With LAK, we obtain for an Al dopant on a Si site (site 1 of 10) in tin silicide SnSi₅ (P3m1, #156) (1 in 30) a density of states N(E) averaged over approximately EF ± 0.4 eV of 0.061 states/eV per atom. With GGA-PBEsol, we obtain for a neutral Sn monovacancy in tungsten titanium tin sulfide WTiSn₂S₈ (C2/m, #12) (24-atom cell, from the pure elements) a formation enthalpy of 2.84 eV. With GGA-PBEsol, we obtain for PdCuAsO (P4/nmm, #129) a lowest Γ-point phonon frequency excluding acoustic modes (imaginary reported as negative) of 23.08 cm-1. Calculations on Te2O3F2 (P-1) with HSE06+D3 yield a calculated E_gap of 4.81 eV. Calculations on a neutral O monovacancy (site 1 of 3) in NiSe₂O₅ (C2/c, #15) (32-atom cell, from the pure elements) with DFT-LDA (remark: doubtful: it includes the strain energy of another functional's geometry) yield a formation enthalpy of 1.73 eV. Calculations on Sn substituting for Al in La2PtAl (R3m) (1 in 8) with r2SCAN+SOC (remark: doubtful: it includes the strain energy of another functional's geometry) yield a substitutional energy of -0.27 eV. Calculations on the (110) surface of Ag-Sn compound AgSn (I4/m, #87) (22.5 Å film) with GGA-PBEsol yield a density of states N(E) averaged over approximately EF ± 0.2 eV of 0.343 states/eV per atom. Calculations on a Be dopant on a Co site in cobalt zirconium silicide Co₂ZrSi₂ (I4/mmm, #139) (1 in 10) with HSE06 hybrid DFT yield a substitutional energy of 0.79 eV. Calculations on the cesium palladium gold oxide Cs₂PdAuO₄ (Amm2, #38) with SevenNet-l3i5 (machine-learned potential) yield a lowest Γ-point phonon frequency excluding acoustic modes (imaginary reported as negative) of 46.12 cm-1. With HSE12, we obtain for the (11-20) surface of In5N4P (R3m) (7.2 Å film) a VBM depth below vacuum of 5.56 eV. Calculations on a neutral La vacancy (site 3 of 5) in La14YAl (P4/mmm) (32-atom cell, from the pure elements) with HSE06 hybrid DFT (remark: doubtful: it includes the strain energy of another functional's geometry) yield a formation enthalpy of 1.33 eV. Calculations on an Ir dopant on a Co site in V-Co-Pt-Pd compound VCoPtPd (I4̄m2, #119) (1 in 8) with PET-OMat-S (machine-learned potential) yield a substitutional energy of -0.30 eV. With GGA-PBEsol, we obtain for the (0001) surface of silver zirconium chloride Ag₂ZrCl₆ (R3̄, #148) (5.8 Å film) an electron affinity χ of 4.61 eV. Calculations on the (100) surface of YMnFeSi2 (I-4m2) (3.8 Å film) with DFT-LDA (remark: doubtful: it includes the strain energy of another functional's geometry) yield a specific surface energy of 2.48 J m-2. Calculations on ordered Mg₀.₅Zn₀.₅Se (010) (Pmc2₁, #26) (21.3 Å film) with r2SCAN meta-GGA yield an electron affinity χ of 3.55 eV. Calculations on the (101) surface of Tl2MnCl2Br4 (I4/mmm) (17.1 Å film) with GGA-PBEsol yield a largest local magnetic moment (spin contribution) of 2.791 Bohr magnetons.